First-principles data

aqueous cleavage of the Si-H bond of Si-H on the dimer of a nine-atom cage cut from Si(100) and capped with H (a cluster model of silicon) by water (helped by NH3), extra explicit waters: 3, etchant: 1 M, mechanism: associative by ωB97M-V/SMD//B3LYP-D4 (remark: this method missed its lab check; the change with temperature is unreliable) → Gibbs energy barrier at 80 °C (largest rise from the reactants or any minimum reached first) 119.6 kJ/mol, log10 of the Eyring rate per bond in s⁻¹ (80 °C, 1 mol/L of etchant) -4.8
aqueous cleavage of the Si-O bond of SiH(SiH3)2-OH (a cluster model of silicon) by water (helped by H3PO4), extra explicit waters: 3, etchant: 1 M, mechanism: associative by LC-ωPBE-D3(BJ)/SMD//B3LYP-D4 (remark: this method missed its lab check; in ωB97M-V/SMD it lies below a neighboring minimum, so is no barrier from that side) → Gibbs energy of the second transition state relative to the separated reactants (Si-O breaks and H transfer, 25 °C) 56.4 kJ/mol
BCl3(ads) on bare monoclinic-phase WO3(001), coverage 0.92 × 10¹⁴ cm⁻², molecular state by r2SCAN+rVV10 (remark: not checked against measurements) → adsorption energy (negative if bound) -1.07 eV
silicon carbodiimide nitride (No. 41), Al on the C site (Al_C), μ_Al = -3.26 eV and μ_C = 0 eV, referenced to the elements by r2SCAN with HSE06 band edges (remark: the host itself is unstable; the chemical potentials are unsure; not converged with the cell's size; not checked against measurements) → formation energy with Fermi level at valence band top (charge -2) 12.58 eV
Ga/Ag(111) (single adatom) by r2SCAN+rVV10 (remark: this method missed its lab check on barriers) → hopping diffusion barrier in the easiest direction 0.052 eV
gallium(III) nitride, Cd-Mg pair (Cd_Ga–Mg_Ga), charge 0, spin 1, about Cs symmetry, nucleus: Ga with 4 N at 1.93 to 1.96 Å, 5.2 Å from the atom with the most spin by DFT-HSE06 (remark: the isotropic part lacks core polarization) → principal ⁶⁹Ga hyperfine value (smallest in size) -40.5 MHz, principal ⁶⁹Ga hyperfine value (middle in size) -43.2 MHz, principal ⁶⁹Ga hyperfine value (largest in size) -43.4 MHz
monoclinic ZrO2 (P21/c), Y on Zr's site, net spin 2 μB at charge +1 and 1 μB at charge 0, in a metastable form at charge +1 by HISS (remark: the same atoms are lower as another defect; such values missed their lab check) → vertical emission energy if radiative (electron capture at charge +1) 3.96 eV
N2H4(ads) → NH2NH(ads) + H(ads) on Mo(321) at a CO precoverage of 9.0 nm⁻², 1.11 nm² surface supercell by harmonic transition-state theory on RPBE//rev-vdW-DF2 (remark: the layer has a lower arrangement that the search missed; counts from the reactant's rearranged layer; the search may have missed a lower arrangement of the layer; any barrier to entering the layer is left out) → log10 of the reaction probability per collision from the gas (300 °C, if the layer doesn't block it) -4.3